A surface Zr atom (bonded to 6 O, and to O of the adsorbate; 1.5 Å below the adsorbate-free surface's top heavy atom) beside intact adsorbed BuPO3H2 on hydroxyl-covered monoclinic ZrO2(-111) with a bridging OH density of 4.5 × 10¹⁴ cm⁻² (coverage = 0.75/nm2) was studied in r2SCAN+rVV10 (remark: at best metastable, as a reacted form is lower), where its minimum Zr–O bond length equals 2.09 angstrom, its length of the longest zirconium–oxygen bond equals 2.32 angstrom and its substrate–adsorbate bond distance d(Zr–O) equals 2.18 angstrom.